Computed values

lithium [Im-3m]; PBE; a 3.430 Å; vs lab value: a = 3.509 Å (bcc, 293 K)
In2AlAs3 [Cm]; PBEsol; a 7.278 Å; cell length b 12.60 Å; c 4.201 Å; density 5.084 g cm⁻³; mean nearest-neighbour distance 2.514 Å; average nearest-neighbor distance around Al (CN = 4) 2.470 Å
TaNbW2S8 [Pmm2], molybdenum-for-tungsten substitution (site 2 of 2), 1 out of 4; PBE+D3(BJ); a 3.230 Å; cell length b 11.95 Å; c 5.605 Å; mean distance between the dopant and its 6 nearest neighbours 2.416 Å; change in cell volume per atom -0.092 %
BaSrRu2O6 [Amm2]; PBE; a 7.531 Å; cell length b 3.278 Å; c 10.47 Å
InGaPAs [Pmm2], Zn substituting for In, 1 in 8; PBE; a 4.076 Å; cell length b 4.114 Å; c 5.863 Å; mean distance between the dopant and its 4 nearest neighbours 2.440 Å; change in cell volume per atom -1.726 %
NaMg4Sc [F-43m], hafnium-for-scandium substitution, 1 out of 4; PBEsol; a 8.359 Å; mean distance between the dopant and its 16 nearest neighbours 3.463 Å; change in cell volume per atom -1.422 %
ordered Mg0.5Zn0.5O [R-3m], nitrogen-for-oxygen substitution, biaxially strained by +2.4% in the (0001) plane ({111} in cubic notation), substituted fraction 1/14; PBEsol; a 3.079 Å; c 14.37 Å; mean distance between the dopant and its 6 nearest neighbours 2.135 Å; change in cell volume per atom -0.217 %
Pb2HfTiO6 [Amm2]; PBE; a 8.006 Å; cell length b 5.811 Å; c 5.982 Å